When Au on Si's site next to interstitial C in diamond cubic Si in Fd-3m (charge -2, spin 1/2, about Cs symmetry, nucleus: Si with 4 Si at 2.34 to 2.36 Å, 3.23 Å from the atom with the most spin, mean of 2 alike) is calculated with DD-PBE0 on HSE06 geometries (remark: another electronic state than HSE06's; the isotropic part lacks core polarization), the isotropic HFCC of ²⁹Si is -5.25 MHz and the ²⁹Si anisotropic hyperfine parameter b (with A∥ = a + 2b) is -0.97 MHz.

We ran DD-PBE0 on HSE06 geometries on Ti_i in 4H-SiC (4H polytype, charge +2, spin 1, about C3v symmetry, nucleus: Si with 4 C at 1.78 to 2.05 Å and 1 Ti at 2.22 Å, 2.22 Å from the atom with the most spin, mean of 3 alike) (remark: the isotropic part lacks core polarization) and found that its isotropic HFCC of ²⁹Si is -1.56 MHz and its ²⁹Si anisotropic hyperfine parameter b (with A∥ = a + 2b) is -3.13 MHz.